Computed values

With r2SCAN+rVV10, we obtain for AgCuZnAlS4 in I-4 a K_0 of 80 GPa.
With r2SCAN+rVV10, we obtain for Mg2CuSe6 in P2_1/c a K_0 of 60 GPa.
Calculations on AlGaO3 in R3c with r2SCAN yield a K_0 of 244 GPa.
Calculations on TaAlPb2O6 in Fm-3m with r2SCAN yield a K_0 of 192 GPa.